{"formula": "Na2KRbSeS", "sg": "Imm2", "xc": "MACE-MPA-0 (machine-learned potential)", "volume [Å³ per atom]": 29}
{"formula": "NbPb2O4", "sg": "I4/mmm", "xc": "MACE-MPA-0 (machine-learned potential)", "volume [Å³ per atom]": 16}